Simulation summary

ordered AlP0.8As0.2 (R3m, rhombohedral) | PET-OMAD-S+D3(BJ) (machine-learned potential) | elastic constant C44 35.64 GPa | Poisson's ratio (Hill average) 0.291 | Vickers hardness (empirical estimate) 6.179 GPa | longitudinal speed of sound in a polycrystal 7.145 km/s | transverse speed of sound in a polycrystal 3.881 km/s | elastic Debye temperature 471.8 K
ordered K2PbPBr0.5Cl0.5 (Immm, orthorhombic) | SevenNet-l3i5 (machine-learned potential) (remark: doubtful: it relaxed to a cell whose proportions differ from the given one's by over 8%) | transverse speed of sound in a polycrystal 1.597 km/s | elastic Debye temperature 161.9 K